First-principles data

Task: estimate the GGA-PBEsol result for a phenacite-type Ge$_{3}$N$_{4}$(0001) slab (7.7 Å thick layer).
Answer: ionisation energy 5.98 eV

Task: estimate the PBE+D3 result for a CdIn$_{2}$Se$_{4}$(101) slab (I$\bar{4}$2m, No. 121) (10.4 Å thick layer).
Answer: ionisation energy 5.68 eV

Q: What does LDA give for an atomically thin sheet of InSb$_{3}$Te$_{6}$ (Cm, No. 8) (N = 2 layers) (remark: doubtful)?
A: The ionisation energy is 4.92 eV.

Task: estimate the GGA-PBE result for the (100) surface of MgSb2O6 (P42/mnm) (4.7 Å film).
Answer: ionisation energy 8.04 eV